| Compound | Functional | Remark | Result |
|---|---|---|---|
| LaScO₃ (100)–Rh (001) interface | r2SCAN+rVV10 with HSE06 band edges | - | electron barrier 2.64 eV |
| NbAl₃ deposited on GaN (0001) | r2SCAN with HSE06 band edges | this method failed its lab check | electron barrier 0.53 eV; hole barrier 2.62 eV |
| Si₀.₉Sc₀.₁O₁.₉₅ on an InAlAs₂ substrate | r2SCAN with hybrid band edges | a learned potential made the glass; this method failed its lab check | electron barrier 3.291 eV; hole barrier 4.475 eV |
| cubic V₃Sb (110)/tetragonal InGaAs₂ (100) [zincblende (110)] | r2SCAN+rVV10 with HSE06 band edges | this method failed a lab check: a barrier's change between two metals on one substrate | electron barrier -0.09 eV; hole barrier 0.65 eV |
| MoPt2Si3 on GaAs(110) | r2SCAN with HSE06 band edges | this method failed its lab check | electron barrier 0.83 eV; hole barrier 0.40 eV |
| NiSi deposited on c-BN (110) | r2SCAN with HSE06 band edges | this method failed its lab check | electron barrier 2.92 eV; hole barrier 2.87 eV |
| cubic TiN (100)/cubic CaF₂ (110) | r2SCAN+rVV10 with HSE06 band edges | this method failed a lab check: a barrier's change between two metals on one substrate | electron barrier 2.26 eV; hole barrier 7.23 eV |
| amorphous Si0.7Al0.3O1.85 on monolayer MoS2 | r2SCAN with hybrid band edges | a learned potential made the glass; this method failed its lab check | electron barrier 3.076 eV; hole barrier 3.774 eV |
| Pm-3m ScPt(110) on R-3c GaBO3(10-11) | r2SCAN+rVV10 with HSE06 band edges | this method failed a lab check: a barrier's change between two metals on one substrate | electron barrier 0.76 eV; hole barrier 5.55 eV |
| Y₃Si₅ deposited on ZnSe (001) | r2SCAN with HSE06 band edges | this method failed a lab check: a barrier's change between two contacts on one III–V crystal; this method failed a lab check: a barrier's change between two nitrides or other such compounds on Si or Ge | electron barrier 0.69 eV; hole barrier 1.60 eV |
| V deposited on ZnO (10-10) | r2SCAN with HSE06 band edges | this method failed its lab check | electron barrier -0.29 eV; hole barrier 2.79 eV |
| YGa₆ deposited on BeTe (001) | r2SCAN with HSE06 band edges | this method failed its lab check | electron barrier 1.66 eV; hole barrier 0.75 eV |
| Al₀.₆Zr₀.₄O₁.₇ on a Ge substrate | r2SCAN with hybrid band edges | a learned potential made the glass; this method failed its lab check | electron barrier 2.967 eV; hole barrier 3.052 eV |
| Ti₂AlN deposited on Si (111) | r2SCAN with HSE06 band edges | this method failed its lab check | electron barrier 0.35 eV; hole barrier 0.77 eV |
| tetragonal IrO₂ (101)/monoclinic As₂S₃ (010) | r2SCAN+rVV10 with HSE06 band edges | this method failed a lab check: a barrier's change between two metals on one substrate | electron barrier 1.32 eV; hole barrier 1.39 eV |
| cubic FeCo (110)/cubic BP (110) | r2SCAN+rVV10 with HSE06 band edges | this method failed a lab check: a barrier's change between two metals on one substrate | electron barrier 1.12 eV; hole barrier 0.83 eV |
| orthorhombic LaRh (001)/orthorhombic MoO₃ (100) | r2SCAN+rVV10 with HSE06 band edges | this method failed a lab check: a barrier's change between two metals on one substrate | electron barrier 0.17 eV; hole barrier 3.03 eV |
| Ta₃Au deposited on GaP (110) | r2SCAN with HSE06 band edges | this method failed its lab check | electron barrier 1.20 eV; hole barrier 1.04 eV |
| Pd3P on Ge(001) | r2SCAN with HSE06 band edges | this method failed its lab check | electron barrier 0.65 eV; hole barrier 0.00 eV |
| ScAs on AlGaN2(000-1) | r2SCAN with HSE06 band edges | this method failed its lab check | electron barrier 1.97 eV; hole barrier 2.21 eV |
| orthorhombic V₃B₄ (001)/cubic SnF₃ (100) | r2SCAN+rVV10 with HSE06 band edges | this method failed a lab check: a barrier's change between two metals on one substrate | electron barrier 0.35 eV; hole barrier 3.62 eV |
| trigonal Sc₂C (01-11)/tetragonal BaS₃ (100) | r2SCAN+rVV10 with HSE06 band edges | this method failed a lab check: a barrier's change between two metals on one substrate | electron barrier 1.14 eV; hole barrier 1.31 eV |
| Hf₅Sn₃ deposited on AlGaN₂ (000-1) | r2SCAN with HSE06 band edges | this method failed its lab check | electron barrier 1.67 eV; hole barrier 2.51 eV |
| W2B on diamond(001) | r2SCAN with HSE06 band edges | this method failed its lab check | electron barrier 4.14 eV; hole barrier 1.15 eV |
| hexagonal YSi₂ (10-10)/monoclinic Lu₂Si₂O₇ (110) | r2SCAN+rVV10 with HSE06 band edges | this method failed a lab check: a barrier's change between two metals on one substrate | electron barrier 2.49 eV; hole barrier 4.23 eV |
| RuB₂ deposited on CdSe (0001) | r2SCAN with HSE06 band edges | this method failed its lab check | electron barrier -0.59 eV; hole barrier 2.01 eV |
| NiTe₂/1L PtTe₂ | r2SCAN+rVV10 with HSE06 band edges | this method failed a lab check: a barrier's change between two contacts, against spectra | electron barrier 0.623 eV; hole barrier 0.028 eV |
| ScB₁₂ deposited on ZnTe (001) | r2SCAN with HSE06 band edges | this method failed its lab check | electron barrier 0.99 eV; hole barrier 0.97 eV |
| BaWO₄ (001)–Cu (111) interface | r2SCAN+rVV10 with HSE06 band edges | - | electron barrier 2.09 eV |
| orthorhombic NiB (110)/tetragonal CaMoO₄ (001) | r2SCAN+rVV10 with HSE06 band edges | this method failed a lab check: a barrier's change between two metals on one substrate | electron barrier 0.66 eV; hole barrier 4.16 eV |
| rhombohedral PtCoO₂ (0001)/monoclinic Ba₂TiO₄ (001) | r2SCAN+rVV10 with HSE06 band edges | this method failed a lab check: a barrier's change between two metals on one substrate | electron barrier 3.52 eV; hole barrier 2.25 eV |
| PdCoO2 on InGaP2(001) | r2SCAN with HSE06 band edges | this method failed a lab check: a barrier's change between two contacts on one III–V crystal; this method failed a lab check: a barrier's change between two nitrides or other such compounds on Si or Ge | electron barrier 0.18 eV; hole barrier 1.56 eV |